CdBeTiPb₂ in P4/nmm by PBEsol (remark: doubtful) -> DOS within ~0.2 eV of EF 0.833 states/eV per atom